WRhB (Cmcm, #63) by r²SCAN (remark: metallic, and in good metals electrons carry most of the heat) -> K/G 2.25, speed of sound (longitudinal) 5.93 km s⁻¹, transverse acoustic velocity 3.13 km s⁻¹, mean sound speed 3.50 km s⁻¹, Debye temperature θD 461 K, lower limit of lattice thermal conductivity 1.3 W/m·K
La₂Au₃InGa₄ (P4̄m2, #115) by r²SCAN -> electronic density of states at the Fermi level N(EF) 0.36 per eV per atom
RbNaOsCl₆ (C2, #5) by r²SCAN+rVV10 -> maximum spin moment within an atomic sphere 1.20 Bohr magnetons
YPd2Zn2 (P21/m) by r²SCAN -> Im ε_inter at ħω = 3 eV 9.8, Im ε_inter at ħω = 5 eV 6.4
Rb₂Se₂ (P6̄2m, #189) by r²SCAN+rVV10 -> incompressibility 17 GPa
ZrSnS₂ (P6₃/mmc, #194) by HSE -> computed VBM–CBM gap 0.00 eV
Th2Zn17-type Dy₂Zn₁₇ by r²SCAN (remark: metallic, and in good metals electrons carry most of the heat) -> electronic thermal conductivity κe at 300 K estimated using the Wiedemann-Franz law 43 W/m·K, K/G 1.51, speed of sound (longitudinal) 4.72 km s⁻¹, transverse acoustic velocity 2.80 km s⁻¹, mean sound speed 3.10 km s⁻¹, Debye temperature θD 371 K, lower limit of lattice thermal conductivity 0.93 W/m·K
BaIn₂Ge₂ (P3̄m1, #164) by r²SCAN -> bare intraband plasma frequency ħω_p 1.69 eV, unscreened plasma energy (minimum over polarisation directions) 1.13 eV, lowest plasmon energy 11.76 eV, solar absorptance of an opaque sample 52 %, T_vis of a 10 nm film 21 %, hyperbolic bandwidth 0.00 eV